Sc₅GeS₅ (010) surface (C2/m), 7.8 Å film by r2SCAN -> workfunction 3.7 eV
TiNb₃Ga₂, (010) thin film, about 13 Å thick (on the ordered crystal's own axes), with In for the outermost Ga by BEEF-vdW -> workfunction 4.6 eV